rev-vdW-DF2 predicts that a sheet of WMoSSe3 [P21/m] (2 layers) has a hole effective mass m$_{h}$* harmonically averaged over directions of 1.186 m_e.

r²SCAN+rVV10 predicts that MnGa$_{2}$O$_{4}$ [C2/m] (remark: not the ground state; doubtful) has a hole effective mass m$_{h}$* harmonically averaged over directions of 1.514 m_e.

rVV10 predicts that Ca$_{2}$In$_{2}$S$_{5}$ [P$\bar{3}$m1] has a hole effective mass m$_{h}$* harmonically averaged over directions of 0.617 m_e, a Hill-averaged shear modulus G$_{H}$ of 16.67 GPa, a Hill Young's modulus E$_{H}$ of 44.12 GPa, an elastic constant C$_{11}$ of 75.92 GPa and an elastic constant C$_{12}$ of 33.82 GPa.

hybrid DFT (HSE06) predicts that K$_{4}$Ba$_{4}$Hg$_{4}$BiSb$_{3}$ [P$\bar{4}$3m] has a hole effective mass m$_{h}$* harmonically averaged over directions of 0.309 m_e and a ΔH$_{mix}$ relative to KBaHgBi (F$\bar{4}$3m) and KBaHgSb (F$\bar{4}$3m) of 0.119 meV per atom.

DFT (PBEsol) predicts that Cu$_{2}$MnSiS$_{4}$ [I$\bar{4}$2m] has a hole effective mass m$_{h}$* harmonically averaged over directions of 0.741 m_e, a Hill-averaged shear modulus G$_{H}$ of 29.07 GPa, a Hill Young's modulus E$_{H}$ of 78.58 GPa, an elastic constant C$_{11}$ of 113.7 GPa, an elastic constant C$_{12}$ of 82.50 GPa and an elastic constant C$_{13}$ of 72.90 GPa.

DFT (PBEsol) predicts that NaLiZnTe$_{2}$ [P3m1] has a hole effective mass m$_{h}$* harmonically averaged over directions of 0.363 m_e, a Hill-averaged shear modulus G$_{H}$ of 14.54 GPa, a Hill Young's modulus E$_{H}$ of 37.10 GPa, an elastic constant C$_{11}$ of 57.25 GPa and an elastic constant C$_{12}$ of 21.95 GPa.

rSCAN predicts that a sheet of BiSbSeTe2 [R3m] (2 layers) has a hole effective mass m$_{h}$* harmonically averaged over directions of 0.704 m_e.

TPSS predicts that Al4GaInN2P4 [#8] has a hole effective mass m$_{h}$* harmonically averaged over directions of 0.553 m_e.

DFT (PBEsol) gives Al2BiSbO8 [Cmmm] a hole effective mass m$_{h}$* harmonically averaged over directions of 1.299 m_e, a Hill-averaged shear modulus G$_{H}$ of 107.0 GPa, a Hill Young's modulus E$_{H}$ of 272.1 GPa, a ν (Hill average) of 0.272 and a polycrystalline longitudinal sound velocity of 7.195 km s⁻¹.

vdW-DF3-opt1 predicts that MgZn$_{2}$Se$_{3}$ [I$\bar{4}$m2] has a hole effective mass m$_{h}$* harmonically averaged over directions of 0.290 m_e.

DFT (PBEsol) predicts that Cd$_{3}$HgGe$_{2}$Te$_{8}$ [C2] has a hole effective mass m$_{h}$* harmonically averaged over directions of 0.185 m_e and a ΔH$_{mix}$ relative to Hg$_{2}$GeTe$_{4}$ (I$\bar{4}$2m) and Cd$_{2}$GeTe$_{4}$ (I$\bar{4}$2m) of 0.467 meV per atom.

SCAN gives K$_{2}$O$_{6}$IBr [R3m] a hole effective mass m$_{h}$* harmonically averaged over directions of 0.976 m_e.

DFT (r2SCAN) gives Zn$_{3}$HgS$_{3}$Se [Amm2] a hole effective mass m$_{h}$* harmonically averaged over directions of 0.319 m_e.

DFT (r2SCAN) gives Cs$_{2}$CuAuI$_{6}$ [I4/mmm] a hole effective mass m$_{h}$* harmonically averaged over directions of 0.381 m_e.

DFT (PBEsol) predicts that Ta$_{2}$NbSbO$_{10}$ [Pm] (remark: doubtful) has a hole effective mass m$_{h}$* harmonically averaged over directions of 4.474 m_e.

DFT (r2SCAN) predicts that KTl$_{2}$Br$_{3}$ [Immm] has a hole effective mass m$_{h}$* harmonically averaged over directions of 0.693 m_e.

r²SCAN+D3(BJ)-ATM predicts that Li6Ac2AsP3 [Cm] has a hole effective mass m$_{h}$* harmonically averaged over directions of 0.414 m_e and a ΔH$_{mix}$ relative to Li$_{3}$AcP$_{2}$ (P$\bar{3}$m1) and Li$_{3}$AcAs$_{2}$ (P$\bar{3}$m1) of 1.960 meV per atom.

optB88-vdW gives a 2D form of InGa$_{2}$Te$_{2}$Se [Cm] (1 ML) a hole effective mass m$_{h}$* harmonically averaged over directions of 0.461 m_e.

HISS predicts that a 2D form of Ga$_{6}$Se$_{5}$S [Cm] (1 ML) (remark: doubtful) has a hole effective mass m$_{h}$* harmonically averaged over directions of 2.881 m_e.

r²SCAN-L predicts that PbBiSbO$_{6}$ [P312] has a hole effective mass m$_{h}$* harmonically averaged over directions of 0.731 m_e and a ΔH$_{mix}$ relative to PbSb$_{2}$O$_{6}$ (P$\bar{3}$1m) and PbBi$_{2}$O$_{6}$ (P$\bar{3}$1m) of 5.659 meV per atom.

hybrid DFT (HSE06) gives ilmenite-type MgGeO$_{3}$ a hole effective mass m$_{h}$* harmonically averaged over directions of 1.690 m_e.

DFT (PBEsol) predicts that FrAgSnCl5F [P1] (remark: doubtful) has a hole effective mass m$_{h}$* harmonically averaged over directions of 6.255 m_e.

OFR2 predicts that Cs$_{2}$AgAuCl$_{2}$F$_{4}$ [Fmmm] has a hole effective mass m$_{h}$* harmonically averaged over directions of 0.501 m_e.

DFT (r2SCAN) predicts that Pb4SnTe5 [Immm] (remark: doubtful) has a hole effective mass m$_{h}$* harmonically averaged over directions of 0.097 m_e.